First-principles data

Ca6 Ge1 O8 (space group Fm-3m), neutral O_i, calculated in a cell of 30 atoms | DFT-HSE06 | calculated max. energy gap near E_F: 4.451 eV | calculated E_gap (HOMO-LUMO): 4.451 eV
Ru2CoNi2Al3 (space group R3m), (11-20) surface, 4.1 Å film | DFT-PBEsol | workfunction: 4.81 eV
Ag1 Pd1 Sn2 (space group P-3m1), (11-20) facet, 10.4 Å slab | HSE03 | N(E) within ~0.2 eV of E_F: 0.376 states/eV per atom
Al1 Y4 Zn3 (space group Pmmm), Ca_Y (next to 2 Al and 6 Zn), 1-in-16 replacement | PET-OMat-S (machine-learned potential) | ΔE_sub: 0.36 eV
Ag2 F8 Sb1 (space group C2/m), (010) facet, 7.7 Å slab | BEEF-vdW | N(E) within ~0.2 eV of E_F: 0.335 states/eV per atom
V2WSi6 (space group C222) | r2SCAN+SOC | N(E) within ~0.2 eV of E_F: 0.425 states/eV per atom
Na3 O4 Sb1 (space group P4_122) | SevenNet-0 (machine-learned potential) | K_0: 66 GPa
Sr2GeAsSb (space group P-1), (010) surface, 14.0 Å film | PET-OMat-S (machine-learned potential) | surface energy: 0.19 J/m^2